First-principles data

According to PBEsol on HSE06 geometries, the Ir interstitial in β-silicon nitride (charge 0, spin 1/2, about C1 symmetry, nucleus: Ir with 3 N at 2.23 to 2.43 Å and 1 Si at 2.34 Å, part of the defect and with the most spin) (remark: transition-metal guests' couplings missed their lab check; much of the isotropic part may be the PAW potential's error; the PAW potential made test molecules' isotropic parts too large; the orbital term is left out, and may be large; the isotropic part lacks core polarization) has a Fermi contact hyperfine coupling of ¹⁹³Ir of 175 MHz.